{"compound": "amorphous SiO2 with a surface OH density of 4.1 nm⁻²", "system": "band of the antisymmetric C-H stretch of CH3 bonded to C (2 modes per cell) at the reacting site before the step O-H* + O-Ru(EtCp)* → (O)2Ru* + EtCpH (earlier: Ru(EtCp)(dmpd) binds at O-H and loses dmpd as Hdmpd; dmpd = 2,4-dimethylpentadienyl), simulation cell of 1.5 nm²", "method": "PBEsol", "remark": "such values missed their lab check in r2SCAN+rVV10; one small patch, and a learned potential made the glass", "harmonic wavenumber (intensity-weighted mean) [cm-1]": 3031}